Simulation summary

PBEsol gives MgYCu2 (Fm-3m) a Debye temperature (elastic) of 270.2 K. r2SCAN predicts that GeSiO4 (C2221) has a Debye temperature (elastic) of 408.7 K. HSEsol gives CuAlW2O8 (C2/c) a Debye temperature (elastic) of 467.1 K. PBEsol gives Pt5Ga (Cmmm) a Debye temperature (elastic) of 260.7 K. PBEsol gives Ba1 Ge1 S2 (Pm, monoclinic) a Debye temperature (elastic) of 262.4 K and a hole effective mass m_h* harmonically averaged over directions of 1.112 m₀. LDA predicts that Al1 As3 In3 Sb1 (Pm, monoclinic) has a Debye temperature (elastic) of 251.2 K. PBEsol predicts that Ca1 N1 Nb1 O2 (P4mm, tetragonal) has a Debye temperature (elastic) of 451.8 K. PBEsol predicts that As4 Ge1 Hg1 Mg1 Si1 (I4̄, tetragonal) has a Debye temperature (elastic) of 261.7 K.